r²SCAN run on Al3PAs2 (P3m1), (11-20) surface, 6.0 Å film finished: surface energy = 1.0 J/m2
GGA-PBE run on (0001)-oriented β-Ge3N4 surface, d_slab = 6.2 Å (remark: doubtful: it includes the strain energy of another functional's geometry) finished: surface energy = 1.9 J/m2
PET-MAD-S 1.6 (machine-learned potential) run on (0 0 1)-oriented ullmannite-type PdSbTe surface, d_slab = 10.0 Å finished: surface energy = 0.4 J/m2
DFT-LDA run on (11-20)-oriented InBi surface (#194), d_slab = 6.5 Å (remark: doubtful: it includes the strain energy of another functional's geometry) finished: surface energy = 0.5 J/m2
EAM (force field) run on (1 1 0)-oriented B2 NiAl surface (#221), d_slab = 18.2 Å finished: surface energy = 1.9 J/m2
PBEsol+D3 run on MgZn4S5 (I-4), (100) surface, 4.3 Å film (remark: doubtful: it includes the strain energy of another functional's geometry) finished: surface energy = 1.1 J/m2
SevenNet-l3i5+D3(BJ) (machine-learned potential) run on YPb2TaO6 (Amm2), (010) surface, 12.4 Å film finished: surface energy = 0.7 J/m2
GGA-PBE run on (1 0 0)-oriented tetragonal HfO2 surface, d_slab = 19.7 Å finished: surface energy = 1.1 J/m2
DFT-LDA run on (1 1 0)-oriented HP3-SiS2 surface, d_slab = 9.7 Å (remark: doubtful: it includes the strain energy of another functional's geometry) finished: surface energy = 0.8 J/m2
DFT-LDA run on (0 0 1)-oriented alpha-MoSi2 surface (#139), d_slab = 3.9 Å (remark: doubtful: it includes the strain energy of another functional's geometry) finished: surface energy = 2.7 J/m2
PET-OMat-S (machine-learned potential) run on (0 1 0)-oriented RhPtO4 surface (#65), d_slab = 9.6 Å finished: surface energy = 1.0 J/m2
r²SCAN+D3(BJ) run on (0 0 1)-oriented In2Ga surface (#139), d_slab = 18.9 Å (remark: doubtful: it includes the strain energy of another functional's geometry) finished: surface energy = 0.5 J/m2